Calculated properties

At the PET-MAD-S 1.6 (machine-learned potential) level, an atomically thin sheet of Y4C4I3Br shows a ΔE_f of -1.2 eV per atom.

At the DFT (PBE) level, InGaAl2P3As (Ima2) shows a ΔE_f of -0.4 eV per atom.